| Crystal | Symmetry | System | Functional | Remark | Result |
|---|---|---|---|---|---|
| hexagonal lanthana | P-3m1 | Zn_La defect, charge -2, spin 1/2, about Cs symmetry, nucleus: Zn with 3 O at 2.13 to 2.14 Å, part of the defect and with the most spin | PBEsol on HSE06 geometries | this charge is never the stable one | eQV_zz/h (⁶⁷Zn) 10.6 MHz; local spin population from Voronoi analysis 0.426 electrons |
| hydroxylated (101) face of α-cristobalite SiO2 with 4.9 OH nm⁻² present as single silanols | - | band of the antisymmetric N-C stretch of CH3 bonded to N (mixed with the rock of CH3 bonded to N; the higher in wavenumber of 2 such; one mode per cell) at the reacting site after the step O-HfCl3* + Me2NNH2 → O-HfCl2(NHNMe2)* + HCl (earlier: HfCl4 binds at O-H and loses Cl as HCl), 1.6 nm² cell | DFT-PBEsol | not checked against measurements; the product may have lower forms | IR intensity per cell with the field normal to the surface 1.2 km/mol |